Simulation summary

| Crystal | Space group | Case | Functional | Remark | Thermopower at 300 K for a doping level of 1e+18 cm⁻³ [uV/K] | Thermopower at 300 K for a doping level of 1e+19 cm⁻³ [uV/K] | Thermopower at 300 K for a doping level of 1e+20 cm⁻³ [uV/K] | Thermopower at 300 K for a doping level of 1e+21 cm⁻³ [uV/K] |
|---|---|---|---|---|---|---|---|---|
| tetragonal Be1 C1 N2 | I-42d, No. 122 | hole transport | HSE06+SOC | - | 695 | 496 | 299 | 113 |
| Cs2RbBiF6 | Fm-3m | electrons | r2SCAN+SOC | The electrons are so heavy that they may hop rather than move in bands, which the calculation assumes | -784 | -585 | -386 | -178 |
| triclinic S3 Sb8 Se9 | P-1, No. 2 | electron carriers | HSE | - | -495 | -299 | -123 | -21 |
| tetragonal Fe1 Nb2 Pt1 Sn2 | I-42d, No. 122 | hole transport | HSE06+SOC | - | 654 | 456 | 259 | 85 |